DFT results

Q: What does DFT (r2SCAN) give for ZnOs2O6 (P42/mnm)?
A: The shortest Os–O bond length is 1.93 angstrom and the shortest Zn–O bond length is 2.07 angstrom.

Task: estimate the DFT (r2SCAN) result for Sc2NiPtGa4 (Amm2).
Answer: shortest Ni–Ga bond length 2.44 angstrom, first-neighbor distance r(Ga–Ga) 2.49 angstrom, shortest Pt–Ga bond length 2.55 angstrom, shortest Sc–Ni bond length 2.71 angstrom and shortest Sc–Pt bond length 2.76 angstrom

Task: estimate the hybrid DFT (HSE06) result for CaCoNp2N4 (Cmcm).
Answer: computed band gap 0.05 eV

Q: What does DFT (r2SCAN) give for ZrCuZn5 (P4/mmm) (remark: metallic, and in good metals electrons carry most of the heat)?
A: The bulk/shear modulus ratio is 1.87, the longitudinal elastic wave velocity (v_l) is 4.96 km/s, the transverse sound velocity is 2.77 km/s, the average elastic wave velocity v_m is 3.09 km/s, the T_Debye is 366 K and the minimum lattice thermal conductivity κ_min is 0.93 W/m-K.